tetragonal zinc lead telluride Zn2PbTe4 in I-42m, tetragonal, same cell size and shape as Zn2GeTe4; DFT-PBEsol; density of electronic states g(E) within roughly 0.2 eV on either side of the Fermi level 0.347 states/eV per atom
tetragonal Mn-Fe-Co-Ni compound Mn3Fe3Co2Ni2 in P4mm, tetragonal; optB88-vdW (remark: doubtful); density of electronic states g(E) within roughly 0.2 eV on either side of the Fermi level 1.319 states/eV per atom; near-EF spin polarization 23.74 %; maximum site-projected spin moment 2.275 μB
tetragonal Co-Ir compound CoIr3 in I4/mmm, tetragonal; DFT-PBEsol; density of electronic states g(E) within roughly 0.2 eV on either side of the Fermi level 1.203 states/eV per atom; average vF 4.207 10⁵ m/s; near-EF spin polarization 2.15 %; maximum site-projected spin moment 1.012 μB; orbital magnetic moment of the most magnetic element 0.005 μB
tetragonal Ru-Co-Ni-Al compound RuCo2NiAl4 in P4/mmm, tetragonal, ε_biax = +2.4% in the (100) plane; DFT-PBEsol; density of electronic states g(E) within roughly 0.2 eV on either side of the Fermi level 0.483 states/eV per atom; maximum site-projected spin moment 0.169 μB; elastic strain energy 13.09 meV per atom; average in-plane normal stress (+ tensile, − compressive) 7.259 GPa
HfV2N in Cmmm, on the lattice of HfTi2N; DFT (LDA); density of electronic states g(E) within roughly 0.2 eV on either side of the Fermi level 1.242 states/eV per atom; average vF 1.902 10⁵ m/s; near-EF spin polarization 2.80 %; maximum site-projected spin moment 0.120 μB
orthorhombic Hf-Sc-Pt-Ag compound HfSc2Pt2Ag3 in Amm2, orthorhombic, under 10 GPa pressure; DFT-HSE06; density of electronic states g(E) within roughly 0.2 eV on either side of the Fermi level 0.402 states/eV per atom
AuCuFe2O4 in P-6m2, +2.4% biaxial strain in the (0001) plane; DFT-PBEsol (remark: doubtful: it relaxed to a cell whose proportions differ from the given one's by over 8%); density of electronic states g(E) within roughly 0.2 eV on either side of the Fermi level 0.920 states/eV per atom; near-EF spin polarization -94.92 %; maximum site-projected spin moment 0.977 μB; elastic strain energy 8.362 meV per atom; average in-plane normal stress (+ tensile, − compressive) 5.504 GPa
tetragonal Ti-Co-Cu compound Ti4CoCu3 in I4mm, tetragonal, ε_biax = +0.8% in the (001) plane; DFT-r2SCAN; density of electronic states g(E) within roughly 0.2 eV on either side of the Fermi level 0.826 states/eV per atom; elastic strain energy 0.918 meV per atom; average in-plane normal stress (+ tensile, − compressive) 1.208 GPa
Ta2RhTe6 in C2/m; r2SCAN+rVV10; density of electronic states g(E) within roughly 0.2 eV on either side of the Fermi level 0.471 states/eV per atom
trigonal PtNbSe2Te2 in P-3m1, trigonal; rVV10; density of electronic states g(E) within roughly 0.2 eV on either side of the Fermi level 0.487 states/eV per atom; GH 24.79 GPa; Hill-averaged Young's modulus 62.25 GPa; single-crystal elastic constant C11 119.9 GPa; single-crystal elastic constant C12 35.73 GPa; single-crystal elastic constant C13 25.14 GPa
NbMoRuNi in F-43m; DFT (LDA); density of electronic states g(E) within roughly 0.2 eV on either side of the Fermi level 1.375 states/eV per atom; average vF 2.195 10⁵ m/s
hexagonal cadmium gold antimonide CdAuSb in P63mc, hexagonal, same cell size and shape as MgAuSb; DFT (LDA); density of electronic states g(E) within roughly 0.2 eV on either side of the Fermi level 0.340 states/eV per atom
tetragonal Hf-Pd-Ag compound HfPdAg in I4mm, tetragonal; DFT-HSE06; density of electronic states g(E) within roughly 0.2 eV on either side of the Fermi level 0.257 states/eV per atom; average vF 7.283 10⁵ m/s
tetragonal uranium copper arsenide UCuAs2 in P4/nmm, tetragonal; DFT-PBEsol; density of electronic states g(E) within roughly 0.2 eV on either side of the Fermi level 1.647 states/eV per atom; near-EF spin polarization 81.00 %; maximum site-projected spin moment 1.835 μB
orthorhombic chromium tantalum molybdenum carbide Cr2TaMoC4 in Pmm2, orthorhombic, under uniaxial strain of +1.5% in the [010] direction, other dimensions fixed; DFT (LDA); density of electronic states g(E) within roughly 0.2 eV on either side of the Fermi level 0.489 states/eV per atom
orthorhombic Ta-Zn compound Ta2Zn in Fmmm, orthorhombic, under uniaxial strain of +2% in the [010] direction, other dimensions fixed; DFT (LDA); density of electronic states g(E) within roughly 0.2 eV on either side of the Fermi level 0.824 states/eV per atom; average vF 4.345 10⁵ m/s